First-principles data

Compound; Symmetry; Case; Functional; Remark; Result
diffusion of the interstitial B along the Σ5 (310)[001] symmetric tilt grain boundary in fluorite CoSi2; -; -; RPBE; "not checked against measurements; a path might leave an antisite behind; the defect's lowest form includes an antisite, and might come apart; some host atoms leave their sites in the lowest form"; "migration barrier along the easiest direction, referenced to bulk -0.58 eV; migration barrier in the easiest direction minus the bulk's, plus the segregation energy -1.61 eV"
wurtzite (B4) ZnO with a bare (10-10) surface; -; "surface O atom (bonded to 3 Zn, and to Zn of the adsorbate; level with the adsorbate-free surface's top heavy atom) beside the adsorbed product of the step ZnEt2 → ZnEt* + Et*, at a coverage of 0.75/nm²"; PBEsol ΔSCF on r²SCAN+rVV10 geometries; "its lab check passed, but had no case like this; the product may have lower forms"; "O 1s core ionization energy (relative to the vacuum level of the surface with no adsorbate, calibrated using one experimental peak) 535.61 eV; O 1s binding energy shift relative to the substrate peak -0.01 eV"
HfN; Fm-3m; Cd on N's site, rich limits set by the pure elements or spontaneous vacancies, ignoring other compounds; optB86b-vdW on r²SCAN geometries; not checked against measurements; "heat of solution of bulk cadmium at the Hf-rich limit 6.84 eV; heat of solution of bulk cadmium at the N-rich limit 8.50 eV"
oxygen interstitial near the heterointerface of an amorphous HfO2 film on amorphous InGa3Zn2O8; -; 0.1 Å past interface 2 into the amorphous HfO2, for q = +2 bound to 1 In + 2 O, for q = -2 bound to 2 Ga + 1 In + 1 Zn; TASK; "one site in one model; a metastable level in HSE06; the glass itself may hold the carrier; the defect moves or rebonds away from this site; the same calculation in HSE06 missed its lab check"; "0/-1 CTL referenced to the VBM of amorphous InGa3Zn2O8 2.02 eV; -1/-2 CTL referenced to the VBM of amorphous InGa3Zn2O8 0.83 eV"